{"formula": "gadolinium orthogallate", "sg": "R3c", "xc": "PBE+U", "total magnetic moment per atom [μB/atom]": 1.4}
{"formula": "Fe5Co2Pt2Ni", "sg": "P4/mmm", "xc": "DFT (LDA)", "total magnetic moment per atom [μB/atom]": 1.8}